DFT results

HSE06 on r2SCAN geometries run on amorphous InGaZnO4, O atom (bonded to 1 Ga and 3 Zn; 3.38 Å from the defect) at interstitial H (charge +1; as a hydroxyl; nearest metals Zn at 2.4 Å, In at 2.7 Å, In at 2.9 Å, Zn at 2.9 Å and In at 2.9 Å) (remark: such values missed their lab check; a learned potential made the glass; includes a lasting rearrangement of the glass) finished: quadrupole coupling C_Q of ¹⁷O = 3.44 MHz